First-principles data

## monoclinic O2Zr (space group #14), Si_{Zr}-Ge_{Zr}, charge -1, spin 1/2, about C1 symmetry, nucleus: O with 1 Ge at 1.82 Å and 2 Zr at 2.11 to 2.18 Å, 1.82 Å from the atom with the most spin
r²SCAN on HSE06 geometries results
remark: this charge is never the stable one
quadrupole coupling eQVzz/h of ¹⁷O: -4.67 MHz
net spin on the atom (in its Voronoi cell): 0.060 electrons